DFT results

r2SCAN meta-GGA gives SrCu₃Al₅ (#62) a mean atomic volume of 16.8 Å^3/atom.
r2SCAN+rVV10 predicts that SnB2S4 (Cccm) has a mean atomic volume of 18.4 Å^3/atom.